First-principles data

Crystal & System & Theory & Hirshfeld spin population on the 2,2,2-trifluoroethoxo ligand \\
\hline
gaseous GeCl3(OCH2CF3)⁺ & doublet, cation of: trichloro(2,2,2-trifluoroethoxy)germane & ωB97X-D3(BJ) & 0.97 \\